DFT results

## monoclinic hafnia, interstitial iridium, charge +2, spin 1/2, about Ci symmetry, nucleus: O with 4 Hf at 2.19 to 2.28 Å, 2.64 Å from the atom with the most spin, mean of 2 alike
PBEsol on HSE06 geometries results
isotropic hyperfine interaction with the oxygen-17 nucleus: -45.9 MHz
A$_{dip}$(¹⁷O) (A∥ = A$_{iso}$ + 2A_dip): -15.3 MHz
local spin population from Voronoi analysis: 0.105 electrons